DFT results

r²SCAN+rVV10 run on orthorhombic calcium zirconate in Pnma, No. 62 finished: shear elastic modulus = 94 GPa, Young's modulus = 238 GPa; vs experimental value: Young's modulus 180 GPa (ceramic)
r²SCAN+U run on BaSrNiWO6 in F-43m (remark: without scattering by spins) finished: κL along a at 300 K (BTE, r2SCAN+U) = 2.22 W/mK, b-axis lattice thermal conductivity κl at T = 300 K from Boltzmann transport theory at the r²SCAN+U level = 2.22 W/mK, lattice thermal conductivity along the c axis at 300 K (BTE, r2SCAN+U) = 2.22 W/mK, r2SCAN+U Boltzmann-transport lattice thermal conductivity κl along the highest-κ direction at 300 K = 2.22 W/mK, r2SCAN+U BTE mean phonon thermal conductivity at 300 K neglecting phonon-isotope scattering = 2.24 W/mK
r2SCAN meta-GGA run on (110) cubic double perovskite Ba2LuOsO6 surface finished: E_surf = 1.60 J/m^2
r2SCAN meta-GGA run on BaSnS2 in P2_1/c, No. 14 finished: net magnetization = 0.00 μB/atom